First-principles data

PBEsol+DMFT predicts that FeRh2S4 (I41/amd) has a maximum dynamically screened moment of a d shell in the paramagnetic state of 0.598 μB and an instantaneous d-shell moment (maximum over sites) of 1.915 μB. DFT (PBEsol) gives Rb2TiCl4Br2 (I4/mmm) (remark: without LO-TO splitting) a highest optical phonon frequency at Γ of 332 cm^-1. DFT (PBEsol) gives a (100) film of TaSiP (about 8 Å thick (on the ordered crystal's own axes), with W for the outermost Ta) a theoretical VBM–CBM gap of 0.00 eV. WC predicts that V8Pd (I4/mmm) has a mean density of states in a window of roughly ±0.4 eV centred on EF of 1.147 states/eV per atom. hybrid DFT (HSE06) gives the (100) face of Al2O3 (alumina) (Cmc21) (d_slab = 9.7 Å) an E_vac − E_VBM of 9.84 eV. HSEsol gives a Lu(Sn) center (site 1 of 2) in SnS2 (tin disulfide) (R-3m) (1-in-12 replacement) a theoretical largest eigenvalue gap in the neighborhood of the Fermi level of 1.722 eV, a theoretical HOMO-LUMO energy gap ΔEHL of 0.000 eV, a cell spin magnetic moment of 1 μB and a largest local magnetic moment (spin contribution) of 0.123 μB. Measurements on SnS2 (P-3m1) find a band gap of 2.22 eV (single crystal, n-type, grown by chlorine vapor transport). hybrid DFT (HSE06) gives the (101) surface of Hf4NiSi (P4/mcc) (4.0 Å film) a mean density of states in a window of roughly ±0.2 eV centred on EF of 0.608 states/eV per atom. WC predicts that the (110) LaCu2F6 surface (C2/m) (d_slab = 7.4 Å) has a magnetization M of 0.11 μ_B/atom. DFT (r2SCAN) predicts that CoCu3In6 (P3m1) has a mean density of states in a window of roughly ±0.4 eV centred on EF of 0.292 states/eV per atom. r²SCAN+D3(BJ) gives a sheet of Re2STe3 (P-1) (2 layers) a cleavage energy Ecl of 0.44 J m⁻². MACE-MPA-0 (machine-learned potential) predicts that a neutral Vac(Te) center in InTe (indium monotelluride) (Fm-3m) (32-atom supercell, In-rich conditions) has a ΔEf of 0.53 eV. vdW-DF-C09 predicts that the (100) HgTl4S2 surface (P-1) (d_slab = 15.5 Å) (remark: doubtful: it includes the strain energy of another functional's geometry) has a surface energy γ of 0.35 J m⁻².